{"compound": "tantalum carbide (Ta6C5)", "space_group": "C2/m", "method": "rev-vdW-DF2", "density of states N(E) averaged over approximately EF ± 0.4 eV [states/eV per atom]": 0.323}
{"compound": "PdSe2Br2Cl4", "space_group": "P-1", "system": "pressurized to 2 GPa", "method": "PET-OMAD-S+D3(BJ) (machine-learned potential)", "remark": "without LO-TO splitting", "highest Γ-point phonon frequency [cm-1]": 387}
{"compound": "magnesium silver tin selenide (MgAg2SnSe4)", "space_group": "I-42m", "system": "+0.5% (100) biaxial strain", "method": "HSE06", "calculated bandgap [eV]": 1.04}
{"compound": "LiMgAs", "space_group": "F-43m", "method": "PET-OMAD-S (machine-learned potential)", "polycrystalline shear modulus in the Voigt-Reuss-Hill approximation [GPa]": 33.94, "E_VRH [GPa]": 83.44, "C11 [GPa]": 93.86, "C12 [GPa]": 30.13, "C44 [GPa]": 35.40, "Poisson's ratio (Hill)": 0.229}
{"compound": "Ca-Au-Ga compound Ca2Au3Ga", "space_group": "Cm", "method": "r2SCAN", "lattice parameter a [Å]": 10.64, "lattice parameter b [Å]": 4.557, "cell parameter along the c axis [Å]": 7.199, "crystallographic density Dx [g/cm3]": 9.409, "mean nearest-neighbour (NN) spacing [Å]": 2.765, "β (conventional cell) [°]": 131.5}
{"compound": "barium lanthanum palladium antimonide (BaLaPd2Sb2)", "space_group": "P-3m1", "method": "r2SCAN", "ab-plane electron-phonon resistivity at 300 K [μΩ-cm]": 17.51, "ρph(300 K) along c [μΩ-cm]": 1383, "λe-ph": 0.246, "electronic MFP λe (T = 300 K) [nm]": 12.80}
{"compound": "Hf-Ru compound Hf2Ru", "space_group": "P-3m1", "method": "SevenNet-l3i5 (machine-learned potential)", "formation energy [eV per atom]": -0.37}
{"compound": "Nb-Hf compound Nb5Hf", "space_group": "C2/m", "system": "-1% [100] uniaxial strain", "method": "SOGGA11", "density of states N(E) averaged over approximately EF ± 0.2 eV [states/eV per atom]": 1.472}
{"compound": "Mo2TaNbC4", "space_group": "Pmm2", "method": "MACE-MPA-0 (machine-learned potential)", "formation energy [eV per atom]": -0.25}
{"compound": "barium strontium chloride (Ba2SrCl6)", "space_group": "P-62m", "system": "+4.5% shear deformation between [1-100] and [0001]", "method": "r2SCAN+D3(BJ)-ATM", "static dielectric constant ε0": 9.3}
{"compound": "scandium indium nitride (Sc3In2N5)", "space_group": "C2/m", "method": "PET-MAD-S 1.6 (machine-learned potential)", "remark": "without LO-TO splitting", "highest Γ-point phonon frequency [cm-1]": 615}
{"compound": "RbH2I", "space_group": "Pmmn", "method": "RPA@r2SCAN", "formation energy [eV per atom]": -0.90}